Computed values

CuCoSrGe₂ [I4̄m2], using the SrPdCuGe₂ cell parameters by GGA-PBEsol => magnetic moment per atom 0.16 μ_B/atom
SnFeMg [P4/nmm], magnetic configuration: parallel by WC => magnetic moment per atom 0.75 μ_B/atom